Calculated properties

- CdSiS3, freestanding sheet: DFT (PBE) (remark: doubtful) work function Φ 4.99 eV